{"formula": "amorphous Al₂O₃ with 7.2 OH/nm²", "case": "reaction [C6H6N]* + Mo(PhEt)2 → [C6H6N]Mo(PhEt)* + PhEt (Mo(PhEt)2 = bis(ethylbenzene)molybdenum) at a full inhibitor layer of aniline (bound by aniline + OH* → C6H6N* + H2O; 4.5 per nm²), 1.11 nm² cell, gas at 10 Pa", "xc": "transition-state theory on r2SCAN+rVV10", "remark": "not checked against measurements; one patch of a glass that a learned potential made; the slab has a lower form; with estimated vibrations", "Arrhenius-form activation energy for release of the gaseous product from the surface at 250 °C [eV]": 0.51, "log10 of the pre-exponential factor for product desorption in s⁻¹ at 250 °C": 16.7, "log10 of the first-order rate constant for desorption of the gaseous product in s⁻¹ at 250 °C": 11.8}